DFT results

HgPuSnCl6 (No. 149); r2SCAN+rVV10; calculated minimum vertical gap between the valence and conduction bands 0.38 eV
C17H15BrO4 (No. 2); HSE06; calculated minimum vertical gap between the valence and conduction bands 4.62 eV; calculated band-gap energy (incl. SOC) 4.62 eV
LiICl4 (No. 14); HSE06; calculated minimum vertical gap between the valence and conduction bands 3.29 eV; calculated band-gap energy (incl. SOC) 3.14 eV; calculated minimum direct band gap with spin-orbit coupling 3.27 eV
KLaSiTe4 (P21); HSE06; calculated minimum vertical gap between the valence and conduction bands 1.96 eV; calculated band-gap energy (incl. SOC) 1.73 eV; calculated minimum direct band gap with spin-orbit coupling 1.74 eV